Crystal	Case	Functional	Remark	log10(k/s⁻¹) from the adsorbed state at 300 °C	log10(k/s⁻¹) from the adsorbed state at 400 °C
α-cristobalite SiO2(101) slab with 4.9 single Si–OH groups per square nanometer of surface	reaction O-SiMe2(OMe)* + H2O → O-SiMe2(OH)* + MeOH (co-reactant's ligand exchange; following O-H* + SiMe2(OMe)2 → O-SiMe2(OMe)* + MeOH; the grafted Si is bonded to one O of the surface), 1.63 nm² surface cell	transition-state theory on RPBE//r2SCAN+rVV10	r2SCAN+rVV10 missed its lab check on barriers; a higher saddle may lie on the way	-1.7	0.2